Simulation summary

- Al5Cu in P-3m1, No. 164: PET-OMat-S (machine-learned potential) lowest optical phonon frequency at Γ (imaginary shown as negative) 64.28 cm⁻¹
- MnAgO2 in C2/m, No. 12: HSE (remark: not the ground state) lowest optical phonon frequency at Γ (imaginary shown as negative) 82.30 cm⁻¹
- SrScAl2 in Amm2: HSE lowest optical phonon frequency at Γ (imaginary shown as negative) 117.1 cm⁻¹
- HfZrO4 (hafnium zirconate) in P-4m2, No. 115, under +1.5% shear between [001] and [110]: GGA-PBEsol lowest optical phonon frequency at Γ (imaginary shown as negative) 98.90 cm⁻¹, average lattice thermal conductivity at 300 K 3.830 W/(m·K), basal-plane (⊥ c) lattice thermal conductivity at T = 300 K 4.183 W/(m·K), c-axis lattice thermal conductivity at 300 K 3.124 W/(m·K), isotropic average of the lattice thermal conductivity tensor at 300 K in the absence of isotopic disorder 3.835 W/(m·K)
- Zn3PbSe2STe in Cm, No. 8, in the unit cell of CdZn3Se2STe: GGA-PBEsol (remark: doubtful: this method may have relaxed the cell to another structure than the given one) lowest optical phonon frequency at Γ (imaginary shown as negative) 36.10 cm⁻¹
- RbHS (rubidium bisulfide) in Cmcm, No. 63, -1% biaxial strain parallel to (001): GGA-PBEsol lowest optical phonon frequency at Γ (imaginary shown as negative) 48.32 cm⁻¹, average ε_∞ 3.021, mean long-wavelength refractive index 1.738
- Fe7Mn2 in P-31m, No. 162: GGA-PBEsol (remark: not the ground state; doubtful: the cells may be in different spin or electronic states, so their differences needn't come from the stated change) lowest optical phonon frequency at Γ (imaginary shown as negative) 158.7 cm⁻¹
- L12 Pt3Sn in Pm-3m, +1% biaxial strain in the (001) plane: PET-OMat-S (machine-learned potential) lowest optical phonon frequency at Γ (imaginary shown as negative) 74.04 cm⁻¹
- Zn2WTi5 in I4/mmm, No. 139: PET-OMat-S (machine-learned potential) lowest optical phonon frequency at Γ (imaginary shown as negative) 80.75 cm⁻¹
- Ni3Nb2Mg in P4/mmm, No. 123, -0.8% biaxial strain parallel to (001): HSE lowest optical phonon frequency at Γ (imaginary shown as negative) 96.12 cm⁻¹
- Mg3Ba3AsP2H3 in R3, No. 146: r²SCAN lowest optical phonon frequency at Γ (imaginary shown as negative) 69.49 cm⁻¹
- CsBa2TaO5 in Immm: r²SCAN lowest optical phonon frequency at Γ (imaginary shown as negative) 57.98 cm⁻¹, average ε_∞ 3.984, mean long-wavelength refractive index 1.996
- Pt5Au in P4/mmm: HSE lowest optical phonon frequency at Γ (imaginary shown as negative) 39.09 cm⁻¹
- LuGaB2O6 in R-3: r²SCAN lowest optical phonon frequency at Γ (imaginary shown as negative) 136.1 cm⁻¹, average lattice thermal conductivity at 300 K 10.35 W/(m·K), basal-plane (⊥ c) lattice thermal conductivity at T = 300 K 10.49 W/(m·K), c-axis lattice thermal conductivity at 300 K 10.06 W/(m·K), isotropic average of the lattice thermal conductivity tensor at 300 K in the absence of isotopic disorder 10.47 W/(m·K)
- HgMnMg2Te4 in P3m1, No. 156, in the unit cell of Mg2CdHgTe4: HSE lowest optical phonon frequency at Γ (imaginary shown as negative) 24.28 cm⁻¹
- RhRuSr2Si2 in P-4m2, No. 115: PET-MAD-S 1.6 (machine-learned potential) lowest optical phonon frequency at Γ (imaginary shown as negative) 104.1 cm⁻¹
- Ba4GeS5 in I4, No. 79, at a pressure of 2 GPa: r²SCAN lowest optical phonon frequency at Γ (imaginary shown as negative) -73.53 cm⁻¹, average ε_∞ 5.282, mean long-wavelength refractive index 2.298, birefringence n_∥ − n_⊥ relative to the optic axis -0.135
- GaInSc2N4 in C2/m, No. 12: GGA-PBEsol lowest optical phonon frequency at Γ (imaginary shown as negative) 114.8 cm⁻¹, average ε_∞ 9.089, mean long-wavelength refractive index 3.015
- W3NbTi2N6 in R3, No. 146: PET-OMat-S (machine-learned potential) lowest optical phonon frequency at Γ (imaginary shown as negative) 125.3 cm⁻¹
- Al4As2PSb in I-4, No. 82: r²SCAN lowest optical phonon frequency at Γ (imaginary shown as negative) 101.4 cm⁻¹
- Mo2GeSi3 in Amm2: SevenNet-l3i5 (machine-learned potential) lowest optical phonon frequency at Γ (imaginary shown as negative) 87.43 cm⁻¹
- Al2Sc5N7 in R-3m, No. 166, +1.5% biaxial strain parallel to (0001): r²SCAN lowest optical phonon frequency at Γ (imaginary shown as negative) 91.02 cm⁻¹, average lattice thermal conductivity at 300 K 13.18 W/(m·K), basal-plane (⊥ c) lattice thermal conductivity at T = 300 K 12.68 W/(m·K), c-axis lattice thermal conductivity at 300 K 14.19 W/(m·K), isotropic average of the lattice thermal conductivity tensor at 300 K in the absence of isotopic disorder 13.19 W/(m·K)
- SnNi2Au in P4/mmm, No. 123: HSE12+SOC lowest optical phonon frequency at Γ (imaginary shown as negative) 73.30 cm⁻¹
- Ir2SrAs2 in I4/mmm, No. 139: GGA-PBEsol lowest optical phonon frequency at Γ (imaginary shown as negative) 89.52 cm⁻¹
- Re3Ti5 in P4/mmm, No. 123: GGA-PBEsol lowest optical phonon frequency at Γ (imaginary shown as negative) 56.72 cm⁻¹, ab-plane electron-phonon resistivity at 300 K 35.55 μΩ-cm, phonon-limited resistivity along the c axis at 300 K 84.46 μΩ-cm, dimensionless electron–phonon coupling λ_el-ph 0.815, conduction-electron mean free path at 300 K 2.663 nm
- NiIrW2 in Pmm2, No. 25, uniaxial strain ε = -3% along [100]: GGA-PBEsol lowest optical phonon frequency at Γ (imaginary shown as negative) 93.57 cm⁻¹
- InSnS3 in P-31m: DFT-LDA lowest optical phonon frequency at Γ (imaginary shown as negative) 52.31 cm⁻¹
- SrPdZnGa in R3m: PET-OMat-S (machine-learned potential) lowest optical phonon frequency at Γ (imaginary shown as negative) 69.86 cm⁻¹
- BiSeBr (bismuth selenide bromide) in P21/m, No. 11, under +3.38% shear between [010] and [100]: DFT-LDA lowest optical phonon frequency at Γ (imaginary shown as negative) 28.77 cm⁻¹
- MoWTa2As4 in Amm2, No. 38: GGA-PBEsol lowest optical phonon frequency at Γ (imaginary shown as negative) 78.72 cm⁻¹, dimensionless electron–phonon coupling λ_el-ph 0.217, conduction-electron mean free path at 300 K 9.749 nm
- MgAgCsTe2 in I-4m2, No. 119, uniaxial strain ε = +3% along [100]: r²SCAN lowest optical phonon frequency at Γ (imaginary shown as negative) 40.66 cm⁻¹, average ε_∞ 5.351, mean long-wavelength refractive index 2.313
- Ta4CuAu2 in Cmmm: r²SCAN lowest optical phonon frequency at Γ (imaginary shown as negative) 52.39 cm⁻¹